regular Si-O bond near the interface of orthorhombic Hf0.5Zr0.5O2(100) on amorphous SiO2, 0.6 Å into the amorphous SiO2 from interface 1, total charge 0, reaction: among the atoms of Si-O + NH3, a step that breaks Hf-O, Hf-O and N-H and forms Hf-O and O-H / r²SCAN (remark: one path at one site in one model; a more direct path may be much lower; not checked against measurements) / ΔETS vs. neutral site + NH3(g) 1.16 eV
regular As-As bond near the Al2O3/As-terminated In0.5Ga0.5As(001) interface, 1.2 Å into the In0.5Ga0.5As from interface 1, the upper As-terminated (001) face of In0.5Ga0.5As against Al2O3, total charge 0, reaction: among the atoms of As-As + NH3, a step that breaks As-Al, O-Al and N-H and forms As-H / r²SCAN (remark: one path at one site in one model; a more direct path may be much lower; not checked against measurements) / ΔETS vs. neutral site + NH3(g) 0.96 eV